First-principles data

monoclinic BaCoPuO5 (C2/c, monoclinic); r2SCAN+U; absolute value of the spin moment μS at the Co site (SOC included) 2.43 Bohr magnetons; absolute value of the spin moment μS at the Pu site (SOC included) 2.05 Bohr magnetons; net spin magnetisation including spin-orbit coupling 4.88 μB per formula unit
triclinic C6H7N5O4S (P-1, triclinic); r2SCAN+rVV10; per-atom electron population of the occupied C(2p) states 2.7; centroid of the occupied C 2p PDOS (E_VBM = 0) -4.67 eV; per-atom electron population of the occupied H(1s) states 0.6; centroid of the occupied H 1s PDOS (E_VBM = 0) -6.26 eV; per-atom electron population of the occupied O(2p) states 4.9; centroid of the occupied O 2p PDOS (E_VBM = 0) -2.66 eV
Cs2Pb2BrCl5 (Amm2); r2SCAN shifted to the HSE06 gap+SOC; calculated absorption threshold measured from the band-gap energy 0.12 eV; photon energy at which the direct absorption coefficient reaches 10 μm⁻¹ 3.14 eV; absorption coefficient at 589 nm from direct transitions 1.1 per μm; ideal solar cell efficiency for a 0.5 μm thick absorber with direct absorption only 22.6 %
WNi14Cu (P4/mmm); r2SCAN; cell volume per atom 10.9 Å^3/atom
Eu2InNbO6 (P21/c); r2SCAN; magnetization 1.23 T
trigonal NiGaIO6 (P-31c, trigonal); r2SCAN; main component Vzz of the EFG tensor at O 13.8 ×10²¹ V/m²; asymmetry parameter of the electric field gradient at O 0.86; magnitude of CQ(O) 8.53 MHz; highest-frequency O NQR line 2.31 MHz
Ba4LaTiNb3O15 (P3m1); r2SCAN; ⟨q_Bader⟩(Ba) 1.60 e; ⟨q_Bader⟩(La) 2.21 e; ⟨q_Bader⟩(Ti) 2.34 e; ⟨q_Bader⟩(Nb) 2.79 e; ⟨q_Bader⟩(O) -1.29 e
monoclinic BaPt2Si2 (C2/m, monoclinic); r2SCAN; free-carrier plasma frequency 3.29 eV; root-mean-square Fermi velocity 5.81 ×10⁵ m/s; product of resistivity and mean free path 27.2 ×10⁻¹⁶ Ω m²; lowest plasma frequency ωp 3.11 eV; maximum plasma frequency 3.56 eV; resistivity scaling figure of merit ρλ for the best axis 25.7 ×10⁻¹⁶ Ω m²